clean Cu(100) single-crystal surface, ordered monolayer of the thiol C18H38S (R-SH → RS* + ½ H2, R = octadecyl), 4.51 × 10¹⁴ molecules/cm², 2 per cell by rev-vdW-DF2 (remark: this kind of calculation missed its lab check; without the metal adatoms that real thiolates bind) => monolayer thickness (top atom of the uncoated surface to top atom of the molecules, excluding H) 20.3 Å
bare α-Al2O3(0001), ordered monolayer of the thiol C11H25NS (R-SH → RS* + H*, R = 11-aminoundecyl, H* on a surface anion), 5.11 molecules per nm², 1 per cell by rev-vdW-DF2 (remark: this kind of calculation missed its lab check) => monolayer thickness (top atom of the uncoated surface to top atom of the molecules, excluding H) 15.6 Å
bare Ru(0001), ordered monolayer of the phosphonic acid C4H11O3P (R-PO(OH)2 → RPO3H* + ½ H2, R = butyl), 4.54 molecules per nm², 2 per cell by rev-vdW-DF2 (remark: this kind of calculation missed its lab check) => monolayer thickness (top atom of the uncoated surface to top atom of the molecules, excluding H) 7.1 Å
bare W(110), ordered monolayer of the thiol C12H23F3S (R-SH → RS* + ½ H2, R = 12,12,12-trifluorododecyl), 4.72 molecules per nm², 1 per cell by rev-vdW-DF2 (remark: this kind of calculation missed its lab check) => monolayer thickness (top atom of the uncoated surface to top atom of the molecules, excluding H) 16.0 Å